formula; functional; Cu-C distance in the transition state (breaking bond) [Å]; magnitude of the transition state's imaginary frequency (rigid slab) [cm-1]; net Bader charge on the adsorbate in the transition state [e]; zero-point correction to the forward barrier [eV]
reaction Cu(C2H5)* → Cu* + C2H5* on Al/Cu-terminated η2-CuAl(001) (axes b < c < a); rev-vdW-DF2; 3.34; 54; -1.26; 0.00